1. Sc2ZrAs2 [P4/mbm]: DFT-r2SCAN avg. Bader vol. (Sc) 11.9 Å³, avg. Bader vol. (Zr) 21.1 Å³, avg. Bader vol. (As) 26.8 Å³